Calculated properties

* O segregant at the N-terminated Rh(111)/WC-type TaN(0001) coincidence interface, 1.00 nm² of interface per solute atom, surface cell ratio 16:13, relative rotation 13.9°, residual TaN strain 1.5% / 1.5%: r2SCAN (remark: not checked against measurements; an idealized interface, with no sites tried inside the TaN) solute trapping energy at the most stable trap site relative to an interstitial site in bulk Rh, negative if trapped -1.25 eV
* boron at the coincidence-lattice interface between Rh(111) and the N-terminated (000$\bar{1}$) face of wurtzite-structure AlN, 0.75 nm² of interface per solute atom, surface cell ratio 4:3, relative rotation 30°, residual AlN strain -0.1% / -0.1%: r2SCAN (remark: not checked against measurements; an idealized interface, with no sites tried inside the AlN) solute trapping energy at the most stable trap site relative to an interstitial site in bulk Rh, negative if trapped -0.40 eV
* B segregated at the Σ5 (210)[001] symmetric tilt grain boundary in fcc Rh, areal solute density 1/0.81 nm⁻²: PBEsol (remark: the same calculation in r2SCAN missed its lab check) solute trapping energy at the most stable trap site relative to an interstitial site in bulk Rh, negative if trapped -1.27 eV
* C at the Rh(111)/TiN(111) coincidence interface with N-terminated TiN, 1.00 nm² of interface per solute atom, surface cell ratio 16:13, relative rotation 13.9°, residual TiN strain -0.4% / -0.4%: PBEsol (remark: not checked against measurements; an idealized interface, with no sites tried inside the TiN) solute trapping energy at the most stable trap site relative to an interstitial site in bulk Rh, negative if trapped -0.11 eV
* oxygen at the coincidence-lattice interface of rhodium (111) with the (0001) face of β-phase Si$_{3}$N$_{4}$, 1.56 nm² of interface per solute atom, surface cell ratio 25:3, relative rotation 30°, residual Si$_{3}$N$_{4}$ strain 2% / 2%: r2SCAN (remark: not checked against measurements; an idealized interface, with no sites tried inside the Si3N4) solute trapping energy at the most stable trap site relative to an interstitial site in bulk Rh, negative if trapped -2.76 eV